amorphous Al₂O₃ with 7.2 OH/nm², reaction O-H* + Ru(C6H6)(chd) → O-Ru(chd)(C6H6·H)* (Ru(C6H6)(chd) = (benzene)(1,3-cyclohexadiene)ruthenium), supercell area 1.11 nm², p_gas = 10 Pa | transition-state theory on rev-vdW-DF2//r2SCAN+rVV10 (remark: this method missed its lab check on sticking probabilities; a lower path may exist; includes a surface proton's move; one patch of a glass that a learned potential made; the product can fall back, so it assumes a further step that takes 1 s; the slab has a lower form; with estimated vibrations) | log10(r_net / s⁻¹) per site at 150 °C, competing reactions neglected -17.5 | log10(r_net / s⁻¹) per site at 250 °C, competing reactions neglected -16.9 | log10(r_net / s⁻¹) per site at 350 °C, competing reactions neglected -16.7 | log10(r_net / s⁻¹) per site at 450 °C, competing reactions neglected -16.4
an isolated pair of neutral V and Rh atoms, lowest electronic state found, relative to the separate atoms | scalar-relativistic MP2 (remark: not checked against measurements) | interaction energy at a separation of 0.3 Å 6944.7 eV | interaction energy at a separation of 0.35 Å 4646.5 eV | interaction energy at a separation of 0.4 Å 3242.9 eV | interaction energy at a separation of 0.45 Å 2330.5 eV | interaction energy at a separation of 0.5 Å 1714.8 eV | interaction energy at a separation of 0.7 Å 532.6 eV
normal-density SiO₂ continuous random network generated by bond switching, one CO2 molecule, diffusion bottleneck of a single cell, in an Si7O7 ring, centered 2.04 Å from the closest atom of the guest-free glass, closest contact d(C–O) = 2.38 Å | r2SCAN+rVV10 (remark: not checked against measurements; the glass is a bond-switching model) | activation energy of permeability (peak of the lowest-barrier path across the glass, gas-phase reference) 0.89 eV | Ea for diffusion (highest transition state on the easiest route through the glass vs. the most stable site) 1.33 eV | zero-point vibrational energy correction to the permeation barrier height 0.05 eV
MoO₂I₂ + Si₂H₆ → MoO₂(SiH₃)I + SiH₃I silylation transition state in the gas phase, on the singlet surface | ωB97X-D3(BJ) | interatomic distance R(Mo-I) of the cleaving bond 2.76 Å | MBO of the breaking Mo–I bond 0.75 | interatomic distance of the Si–Si bond undergoing cleavage 2.72 Å | Mayer bond order (MBO) of the Si–Si bond being broken 0.31 | Mo···Si separation in the nascent bond 2.52 Å | Mayer bond order of the forming Mo-Si bond 0.82
InGaZnO₄ (P2/m), indium-site vacancy, Ga and Zn ordered in rows, charge -2, spin 1/2, on the In site with 6 O at a mean 2.19 Å, about Cs symmetry, nucleus: Ga with 5 O at 1.87 to 2.19 Å, 3.7 Å from the atom with the most spin, mean of 2 alike | PBEsol on HSE06 geometries (remark: the isotropic part lacks core polarization) | gallium-69 contact hyperfine constant -6.82 MHz | ⁶⁹Ga anisotropic hyperfine parameter b (A∥ = a + 2b) 0.23 MHz
amorphous hydrogenated carbon (a-C:H) containing 36 at.% hydrogen (C₉₆H₅₄ model), one He atom, at the minimum-energy site of one simulation cell, centre 2.48 Å from the closest atom of the guest-free glass, closest contact He···H = 2.50 Å | rev-vdW-DF2 on r2SCAN+rVV10 geometries (remark: not checked against measurements; the glass is a bond-switching model) | insertion energy (from the gas phase, negative when bound) -0.03 eV
otherwise clean 2×1-reconstructed Si(001) under an in-plane strain of −3.0%, reaction SiH2* → SiH* + H* (decomposition of an adsorbed fragment; the group's H moves to a surface Si atom that is two bonds from its site) bridging the two atoms of one dimer (Si and Si), 2.22 nm² simulation cell | transition-state theory on r2SCAN+rVV10 (remark: this method missed its lab check on barriers; the path was followed in a higher electronic state) | log₁₀ of the first-order rate constant for barrier crossing at 400 °C, in s⁻¹ 5.4 | log₁₀ of the first-order rate constant for barrier crossing at 600 °C, in s⁻¹ 7.2 | log₁₀ of the first-order rate constant for barrier crossing at 800 °C, in s⁻¹ 8.3 | log₁₀ of the first-order rate constant for barrier crossing at 1000 °C, in s⁻¹ 9.0
gas-phase reaction BMe2(NC4H8) → BMe2 + NC4H8, NC4H8: pyrrolidino | PBE0-D3(BJ) | r(B-N), leaving ligand, reactant geometry 1.399 Å | total bond order to the leaving ligand (Wiberg-Mayer analysis) 1.34 | relaxed bond force constant k_relaxed for the bond that dissociates 630 N/m | q_Bader(leaving ligand) in the reactant -0.71 e | De to unrelaxed fragments 534 kJ/mol